Simulation summary

HSE06 run on Mn₂Fe₄GeGa in Amm2 finished: DOS within ~0.4 eV of EF = 0.353 states/eV per atom, spin polarisation in the vicinity of the Fermi level = -22.74 %, maximum site-projected spin moment = 4.016 μ_B